Cs2PoBr2Cl4 (I4/mmm) | HISS (remark: doubtful: it includes the strain energy of another functional's geometry) | energy of mixing from Cs2PoBr6 and Cs2PoCl6 in the Fm-3m structure 2.422 meV/atom
Ag2MgSe4Si (No. 82) | r²SCAN+rVV10 | volume 24.7 Å³ per atom
PtCu (Pmma) | PBEsol | volume 13.2 Å³ per atom
AsCdCs (No. 129) | r²SCAN | electron effective mass 0.23 electron masses
Al3As2Ga2P3 (No. 44) | mBEEF | formation energy -0.61 eV per atom
Hf2TiSe3S3 (P1), at 3 GPa | HSE06+D3(BJ) | volume 20.2 Å³ per atom
Al3As3In2P2 (No. 160), (0001) in-plane biaxial strain of +1%, no out-of-plane cell relaxation | r²SCAN | mean distance to the nearest neighbour 2.449 Å | shortest distance from As to its first shell of neighbours 2.470 Å | longest distance from As to its first shell of neighbours 2.651 Å
GeS5Sr4 (No. 139) | WC | electron effective mass 0.23 electron masses